Simulation summary

At the PBEsol level, a (100)-oriented surface of V10Co intermetallic (C2/m) (10.4 Å thick) shows a surface energy of 3.18 J/m².